Within r2SCAN+rVV10, Hg4Te3S [#115] (face: (1 1 4)) is found to have an area fraction of {114} facets in the Wulff shape of 32 %.